Formula	Symmetry	Case	Functional	Result
Ge1 Mg2 P4 Sn1	I-4, No. 82	-	r²SCAN	mass per unit volume 3.21 g/cm^3; decomposition energy (negative if stable) 7 meV per atom; energy of cohesion 3.42 eV per atom
Ba1 Ga2 Ge1 Te5	Ima2, No. 46	-	r²SCAN	mass per unit volume 5.30 g/cm^3; decomposition energy (negative if stable) 25 meV per atom; energy of cohesion 3.28 eV per atom
Ti6Mo2Ge	R-3	(2-1-13) surface	r²SCAN	workfunction 3.96 eV
Bi5 In2 Ni3	P-3m1, No. 164	-	r²SCAN+rVV10	ΔHf -0.03 eV per atom